Simulation summary

We ran PBE0-D3(BJ)//ωB97X-D3(BJ) on the gas-phase EI fragmentation pathway WCl(NH2) + e⁻ → [WCl]⁺ + NH2 + 2e⁻ (remark: not checked against measurements; a ground state's spin is unsure) and found that its thermochemical threshold Eth(0 K) is 12.09 eV.

We ran optB88-vdW//r²SCAN+rVV10 on tricarbonyl(2,3-dimethylbutadiene)ruthenium adsorbed on dimerized Si(100)-(2×1) surface saturated with one H atom per dimer atom (surface cell area 1.18 nm²) (remark: not checked against measurements) and found that its molecular ΔE_ads (negative for binding) is -0.73 eV.

When the reaction MoO2Cl2 → MoO2Cl* + Cl* at a full inhibitor layer of methanesulfonic acid (bound by MeSO3H → CH3SO3* + ½ H2; 5.9 per nm²), less one molecule per cell, on bare Mo(110) (1.54 nm² cell) is calculated with r²SCAN+rVV10 (remark: its electronic state is in doubt; the inhibitors move aside, over an unknown barrier; the reference layer relaxed to a lower form), the Bader partial charge on the reacting Cl atom in the transition-state structure is -0.60 e.

When N on O's site next to a vacancy of Al in alpha-Al2O3 (space group R-3c) (charge +4, C1 symmetry, local vibrational mode: the highest of 3, mainly a stretch of O-N) is calculated with r2SCAN meta-GGA (remark: its lab check passed, but had no case like this), the harmonic vibrational wavenumber is 1598 cm-1, the harmonic frequency ω with nitrogen-15 substituted for the defect's nitrogen-14 atom is 1564 cm-1 and the harmonic wavenumber after ¹⁶O → ¹⁸O isotopic substitution of one oxygen atom 1.20 Å from the defect's nitrogen is 1568 cm-1.